Q: What does DFT-PBEsol give for Ca₂Pt₂GaSn₃ (space group #8) (at 1.5 GPa)?
A: The density of states N(E) averaged over approximately E_F ± 0.2 eV is 0.308 states/eV per atom.

Task: estimate the DFT-PBEsol result for GdMnRuSi₂ (space group #119).
Answer: E_f -0.8 eV per atom